First-principles data

[DFT (r2SCAN)] TiSi2 in Fddd, #70, interstitial N diffusion, N surrounded by 2 Si and 2 Ti at the rate-determining saddle point for three-dimensional diffusion: vibrational energy ħω of N in the fixed host (lower of two modes across the path) = 36 meV, vibrational energy ħω of N in the fixed host (higher of two modes across the path) = 106 meV
[ωB97M-V//ωB97X-D3(BJ)] gas-phase dissociative electron attachment e⁻ + Fe(CO)3(NCMe) → Fe(CO)3⁻ + MeCN, NCMe: acetonitrile (remark: not checked against measurements; a ground state's spin is unsure): thermochemical threshold energy at 0 K = -0.19 eV
[HISS] V_O with 2 added H near the a-Al2O3/a-InGa3Zn2O8 interface, d_int = 0.4 Å (in a-Al2O3, from interface #2) (remark: one site in one model; shallow levels aren't counted; the passivant doesn't stay bonded at the defect; includes a wider rearrangement of the stack): stable charge with the Fermi level at the VBM of amorphous InGa3Zn2O8 = 4 e, stable charge with the Fermi level at the CBM of amorphous InGa3Zn2O8 = 2 e
[DFT-PBEsol] Si in Fd-3m, #227, ordered alloy with In substituting for 1 of 16 Si atoms, F-43m Si15In cell, zero net charge, [111] tensile loading, transverse and shear stresses relaxed: true tensile stress (at 1% tensile strain) = 1.07 GPa, true tensile stress (at 2.5% tensile strain) = 2.81 GPa, true tensile stress (at 5% tensile strain) = 6.08 GPa, true tensile stress (at 7.5% tensile strain) = 9.38 GPa, true tensile stress (at 10% tensile strain) = 12.4 GPa, true tensile stress (at 12.5% tensile strain) = 14.8 GPa
[HSE06 on r2SCAN geometries] isolated Al atom dissolved in a-SiO2 (OH:Si = 1:6), in charge state +1, mean value across supercells (remark: not checked against measurements; the glass is a bond-switching model; a lower path may be missing): barrier to migrate 10 Å from its lowest site = 4.10 eV
[r2SCAN + Boltzmann transport] D011 Al3Ni (remark: this method missed its lab check): phonon-limited resistivity at 373 K (along a) = 18.8 μΩ cm, phonon-limited resistivity at 373 K (along b) = 15.8 μΩ cm, phonon-limited resistivity at 373 K (along c) = 19.2 μΩ cm, phonon-limited resistivity at 373 K (averaged over directions) = 17.8 μΩ cm
[PBE0-D3(BJ)//ωB97X-D3(BJ)] initial complex formed between TaF5 and N2H4 in the gas phase before protolytic cleavage to Ta(NH2NH)F4 and HF, 2S+1 = 1 (remark: not checked against measurements): enthalpy at 298 K relative to the separated reactants = -131.3 kJ/mol
[scalar-relativistic LDA] pair of neutral Ne and Ru atoms in vacuum, lowest electronic state found, relative to the separated-atom limit (remark: not checked against measurements): interaction energy (0.2 Å apart) = 8268.0 eV, interaction energy (0.25 Å apart) = 5110.0 eV, interaction energy (0.3 Å apart) = 3323.2 eV, interaction energy (0.35 Å apart) = 2271.7 eV, interaction energy (0.4 Å apart) = 1620.7 eV, interaction energy (0.45 Å apart) = 1187.6 eV
[hybrid DFT (HSE06)] Ru-for-Se substitution in a freestanding 2H-phase WSe2 monolayer (remark: a hybrid suits the metal reservoir poorly; a lower bound, as the guest's own compounds aren't counted; not checked against measurements): formation energy when neutral (W-rich, with Ru from hcp Ru) = 3.14 eV, formation energy when neutral (Se-rich, with Ru from hcp Ru) = 4.11 eV
[scalar-relativistic PBE0] pair of neutral V and In atoms in vacuum, lowest electronic state found, relative to the separated-atom limit (remark: not checked against measurements): interaction energy (2 Å apart) = 1.675 eV, interaction energy (2.2 Å apart) = -0.131 eV, interaction energy (2.4 Å apart) = -0.868 eV
[DFT (r2SCAN)] Si dangling bond with two Ge back bonds and one Si back bond near the interface between a HfO2/SiO2 stack and Si0.75Ge0.25(001) strained to the Si lattice constant, 0.6 Å into the Si0.75Ge0.25 from interface 4, the lower (001) face of Si0.75Ge0.25 against SiO2, total charge 0, reaction: Si-H + HF → Si-F + H2 (remark: one path at one site in one model; not checked against measurements): energy of the initial state relative to the neutral passivated site alone and HF in the gas = -0.17 eV, energy of the transition state relative to the neutral passivated site alone and HF in the gas = 1.47 eV, reaction energy from separated reactants to separated products = -0.84 eV
[one-shot HSE06 on r2SCAN+rVV10 orbitals and geometries] a free-standing (101) film of 6 cation layers cut from rutile (P42/mnm) GeO2, 2×1 cell, with 1 H2O taken up on each face per 46 Å² cell (remark: not checked against measurements; sensitive to the arrangement of H; the k-mesh can miss a band edge): ionisation energy (mean of both faces) = 8.70 eV, electron affinity (mean of both faces) = 5.35 eV, calculated band gap (counting any surface states) = 3.35 eV